Calculated properties

Task: estimate the harmonic transition-state theory on RPBE//rev-vdW-DF2 result for the reaction Ru(Cp)* → Ru(cyclo[CCHCHCHCH])* + H* on Ru(0001) (remark: an adsorbate's ring lies on the surface, and has nearly left its metal).
Answer: log10 kb (s⁻¹ per site, unit coverages) at 300 °C 6.9